monoclinic Sr2InSbO6 (C2/m); GGA-PBEsol; Voigt–Reuss–Hill shear modulus 58.95 GPa; isotropic Young's modulus in the Voigt–Reuss–Hill (VRH) scheme 155.9 GPa; ν_H 0.323; speed of sound (longitudinal, polycrystalline) 5.982 km/s; isotropic aggregate V_S 3.061 km/s